Simulation summary

r²SCAN predicts that Cu4Ga3OsTe8 [P-4] has a net spin moment of 0.00 Bohr magnetons per atom. r²SCAN predicts that ZnIn2GeN4 [Pc] has a crystallographic density D_x of 6.60 g/cc, an energy relative to competing phases of 16 meV/atom and an E_coh of 3.86 eV/atom.